First-principles data

Q: What does DD-r2SCANH with spin-orbit coupling give for triclinic Bi<sub>2</sub>Si<sub>2</sub>O<sub>7</sub> (P-1)?
A: The excess of the least direct gap over the band gap by DD-r2SCANH is 0.17 eV.

Q: What does DD-r2SCANH with spin-orbit coupling give for orthorhombic CsAuS (Cmcm)?
A: The excess of the least direct gap over the band gap by DD-r2SCANH is 0.21 eV.

Q: What does DD-r2SCANH with spin-orbit coupling give for InGaTe2 (C2/m)?
A: The excess of the least direct gap over the band gap by DD-r2SCANH is 0.09 eV.

Task: estimate the DD-r2SCANH result for KB5O7(OH)2·H2O (P21/c).
Answer: excess of the least direct gap over the band gap by DD-r2SCANH 0.00 eV

Task: estimate the DD-r2SCANH with spin-orbit coupling result for tetragonal BaLu<sub>2</sub>ZnO<sub>5</sub> (I4/mcm).
Answer: excess of the least direct gap over the band gap by DD-r2SCANH 0.05 eV

Q: What does DD-r2SCANH with spin-orbit coupling give for B2AsP (I-42d)?
A: The excess of the least direct gap over the band gap by DD-r2SCANH is 0.21 eV.

Q: What does DD-r2SCANH with spin-orbit coupling give for elpasolite Cs<sub>2</sub>NaLuF<sub>6</sub>?
A: The excess of the least direct gap over the band gap by DD-r2SCANH is 0.00 eV.

Task: estimate the DD-r2SCANH with spin-orbit coupling result for trigonal PbTh<sub>2</sub>O<sub>4</sub>F<sub>2</sub> (P-3m1).
Answer: excess of the least direct gap over the band gap by DD-r2SCANH 0.11 eV

Q: What does DD-r2SCANH with spin-orbit coupling give for hawleyite (CdS)?
A: The excess of the least direct gap over the band gap by DD-r2SCANH is 0.00 eV.

Task: estimate the DD-r2SCANH with spin-orbit coupling result for YOI (P4/nmm).
Answer: excess of the least direct gap over the band gap by DD-r2SCANH 0.19 eV

Task: estimate the DD-r2SCANH result for NaLiMg2F6 (R3).
Answer: excess of the least direct gap over the band gap by DD-r2SCANH 0.01 eV

Q: What does DD-r2SCANH with spin-orbit coupling give for Cs2RbCl3 (P4/mmm)?
A: The excess of the least direct gap over the band gap by DD-r2SCANH is 0.00 eV.

Task: estimate the DD-r2SCANH with spin-orbit coupling result for triclinic LuHf<sub>2</sub>TaO<sub>8</sub> (P1).
Answer: excess of the least direct gap over the band gap by DD-r2SCANH 0.09 eV

Task: estimate the DD-r2SCANH with spin-orbit coupling result for cubic Ba<sub>2</sub>BiTaO<sub>6</sub>.
Answer: excess of the least direct gap over the band gap by DD-r2SCANH 0.00 eV

Q: What does DD-r2SCANH with spin-orbit coupling give for orthorhombic RbAs (P2<sub>1</sub>2<sub>1</sub>2<sub>1</sub>)?
A: The excess of the least direct gap over the band gap by DD-r2SCANH is 0.00 eV.

Task: estimate the DD-r2SCANH with spin-orbit coupling result for rhombohedral SrHf(BO<sub>3</sub>)<sub>2</sub> (R-3c).
Answer: excess of the least direct gap over the band gap by DD-r2SCANH 0.06 eV